We ran r2SCAN with spin-orbit coupling, by independent particles and with the shift to HSE06's gap, where absorption reaches 1 per μm on Pb3O2(OH)2 (P-421c) (gap: HSE06, wavelength: 589, thickness: 500) (remark: by direct transitions alone, 0.18 eV above the indirect gap) and found that its photon energy at α = 1 × 10⁴ cm⁻¹ including spin-orbit coupling (SOC) is 3.66 eV.